Within r2SCAN+rVV10, a top Co atom (originally bonded to 5 O) carrying 1 CH3COO (the surface has 1 H on its O atoms) on clean CoO(100) (periodic surface cell, 1.42 nm² in area) is found to have a Bader atomic charge of Co of 1.34 e, a net Bader charge of all ligands of -0.74 e, an outward atomic displacement of Co of 0.12 Å, a shortest cobalt–surface bond length of 2.05 Å and a number of remaining Co–surface bonds of 4.